DFT results

At the r2SCAN+D3(BJ)-ATM level, BaInRh$_2$ in P6$_3$/mmc, hexagonal shows a formation energy of -0.38 eV/atom. At the MACE-MPA-0 (machine-learned potential) level, CdHg$_8$MgS$_8$Se$_2$ in C2, monoclinic shows a bulk modulus of 47 GPa.